monoclinic ordered Sn₁.₅Si₁.₅N₄ (C2, monoclinic), V_N[0] center (site 1 of 4), pure-element reservoirs, 28-atom supercell; mBEEF (remark: doubtful: it includes the strain energy of another functional's geometry); formation energy 1.93 eV
tetragonal Zr₂VPdN (P4/mmm, tetragonal), C_N center, 1 out of 6; HSE06; spin polarisation near the Fermi level -16.48 %; largest spin moment on one atom 1.454 μB
tetragonal Cs₂VCl₄Br₂ (I4/mmm, tetragonal), (101) surface plane, film 11.9 angstroms in thickness; PBEsol; work function 5.20 eV
tetragonal Co₂Pd₉Au (P4/mmm, tetragonal), Fe_Co center, 1 out of 8; PET-OMat-S (machine-learned potential); substitution energy -0.61 eV
CrAl₄, (101)-oriented film, ~12 Å thick ({215} of the parent tetragonal lattice), outermost Al replaced by In; HSEsol; net magnetic moment 0.58 μB per atom
triclinic ordered MgAl₁.₅Ga₀.₅S₂Se₂ (P1, triclinic); PBEsol (remark: doubtful); hole mass (harmonic mean over directions) 1.202 m_e
orthorhombic Ta₄ReMo₂Ir (Pmmm, orthorhombic); PBEsol; density of states within about 0.4 eV of the Fermi level 0.468 states/eV per atom; shear modulus (Hill average) 125.7 GPa; Young's modulus (Hill average) 327.1 GPa; highest zone-centre vibration of the computed cell 240.4 cm⁻¹; Poisson's ratio (Hill average) 0.302; longitudinal speed of sound in a polycrystal 5.146 km/s
orthorhombic lithium metazirconate (Cmmm, orthorhombic), (010) surface plane, film 14.2 angstroms in thickness; SevenNet-0+D3(BJ) (machine-learned potential); surface energy 0.91 J/m²
Fe2Co (P-6m2), Pd substituting for Co, 1 in 18; r2SCAN+rVV10 (remark: doubtful: the cells may be in different spin or electronic states, so their differences needn't come from the stated change); substitution energy -23.97 eV
M-yttrium orthoniobate, Ba_Nb center, 1 out of 4; r2SCAN; net spin moment of the cell 3 μB; largest spin moment on one atom 0.594 μB
SrIrGaO6 (P312), (11-20) surface, 7.7 Å film; PBEsol; surface energy 0.77 J/m²
HfPtNiZn (I-4m2), Sc substituting for Hf, 1 in 8; r2SCAN+SOC (remark: doubtful: it includes the strain energy of another functional's geometry); substitution energy -0.23 eV
RhAsTe, (001) film, about 12 Å thick, with P for the outermost As; PBEsol; ionization potential 4.82 eV
rhombohedral VSb₃Se₈ (R3̄m, rhombohedral); LDA; density of states within about 0.4 eV of the Fermi level 0.419 states/eV per atom; spin polarisation near the Fermi level 13.47 %; largest spin moment on one atom 0.964 μB
tetragonal FeCo₃ (I4/mmm, tetragonal), (100) surface plane, film 3.5 angstroms in thickness; PBEsol; net magnetic moment 2.03 μB per atom
monoclinic Ba₅Bi₂O₂ (C2/m, monoclinic), Te_Bi center, 1 out of 8; MS1; computed widest gap near the Fermi level 1.063 eV; computed gap between filled and empty levels 0.000 eV
cubic Ba₂As (Fm3̄m, cubic), (110) surface plane, film 10.9 angstroms in thickness; r2SCAN+SOC; work function 2.38 eV
Z phase (NbCrN), V_N[0] center, calculated in a cell of 24 atoms; OFR2; density of states within about 0.4 eV of the Fermi level 0.461 states/eV per atom
tetragonal CuCdHgAlSe₄ (I4̄, tetragonal); PBEsol; elastic constant C44 28.95 GPa; highest zone-centre vibration of the computed cell 352.7 cm⁻¹; energy of mixing from CuHg2AlSe4 and CuCd2AlSe4 in the I-4 structure 0.388 meV/atom; Poisson's ratio (Hill average) 0.349; longitudinal speed of sound in a polycrystal 3.824 km/s; transverse speed of sound in a polycrystal 1.841 km/s
CsVSSe2 (P-1), (100) surface, 10.9 Å film; r2SCAN; mean distance to the nearest neighbour 2.519 Å; distance between the film's outermost nuclei 9.654 Å; shortest distance between two atoms 2.171 Å
tetragonal SrSiSO₂ (P4/mmm, tetragonal); HSE06; computed band gap 0.23 eV
MoSn5 (I4/mcm), (100) surface, 3.6 Å film; HSE06; computed band gap 0.00 eV
orthorhombic ordered Au₂Sn₀.₅Si₀.₅Sb (Imma, orthorhombic); PBEsol; bulk modulus 100 GPa
In₂HfO₅, (001)-oriented film, around 11 Å in thickness, indices relative to the ordered structure's axes, outermost In exchanged for V; r2SCAN; electron affinity 3.57 eV
monoclinic ordered InP₀.₇₅As₀.₁₂₅Sb₀.₁₂₅ (Pm, monoclinic), Sb_In[0] center (site 3 of 8), calculated in a cell of 32 atoms; optB88-vdW; computed gap between filled and empty levels 0.000 eV
monoclinic Te₃Se₄ (C2/m, monoclinic), Se_Te[0] center (site 1 of 2), calculated in a cell of 35 atoms; HSE06+D3(BJ); computed widest gap near the Fermi level 0.346 eV; computed gap between filled and empty levels 0.346 eV
LaPtSbO6 (P312), (11-20) surface, 10.5 Å film; vdW-DF2; electron affinity 5.56 eV
tetragonal Ba₄Mg₄PbGe₃ (I4mm, tetragonal); r2SCAN; density 4.915 g/cm³; mean distance to the nearest neighbour 3.083 Å; lattice constant a 6.731 Å; lattice constant c 15.98 Å; mean distance from Pb to its 4 nearest neighbours 3.002 Å; mean distance from Ge to its 4 nearest neighbours 2.862 Å
PbCd3Se2Te2 (Amm2), (010) surface, 15.1 Å film; SCAN; ionization potential 5.35 eV
tetragonal Y₅P₄S (I4/m, tetragonal), (100) surface plane, film 8.8 angstroms in thickness; HISS (remark: doubtful: it includes the strain energy of another functional's geometry); surface energy 1.13 J/m²
rhombohedral Sc₄Zn₃Al (R3̄m, rhombohedral), (112̄0) surface plane, film 9.4 angstroms in thickness; HSE12 (remark: doubtful: it includes the strain energy of another functional's geometry); surface energy 1.51 J/m²
monoclinic SrCaAu₃Ag (C2, monoclinic); vdW-DF (remark: doubtful: it includes the strain energy of another functional's geometry); formation energy -0.69 eV per atom